Formula & Case & Functional & Result \\
\hline
cubic O₃Y₂ & vanadium atom occupying an Y lattice site, on the 24d site with 6 O neighbours at a mean 2.28 Å & DD-RSH-CAM & minimum V–O interatomic distance in charge state -1 2.25 Å; vanadium displacement from the lattice site in the -1 charge state 0.04 Å; minimum V–O interatomic distance in charge state -2 2.11 Å; vanadium displacement from the lattice site in the -2 charge state 0.39 Å \\
polar orthorhombic O₂Zr & vanadium atom occupying a Zr lattice site & DD-RSH-CAM & minimum V–O interatomic distance in charge state -2 2.10 Å; vanadium displacement from the lattice site in the -2 charge state 0.25 Å; minimum V–O interatomic distance in charge state -3 2.10 Å; vanadium displacement from the lattice site in the -3 charge state 0.23 Å \\
B1 MgO & vanadium atom occupying a Mg lattice site & r2SCAN & minimum V–O interatomic distance in charge state +1 2.03 Å; vanadium displacement from the lattice site in the +1 charge state 0.00 Å; minimum V–O interatomic distance in charge state 0 2.15 Å; vanadium displacement from the lattice site in the 0 charge state 0.00 Å \\
bixbyite In₂O₃ & vanadium atom occupying an In lattice site, on the 24d site with 6 O neighbours at a mean 2.19 Å & HSE06 & minimum V–O interatomic distance in charge state +2 1.76 Å; vanadium displacement from the lattice site in the +2 charge state 0.16 Å; minimum V–O interatomic distance in charge state +1 1.88 Å; vanadium displacement from the lattice site in the +1 charge state 0.05 Å; minimum V–O interatomic distance in charge state 0 2.02 Å; vanadium displacement from the lattice site in the 0 charge state 0.02 Å \\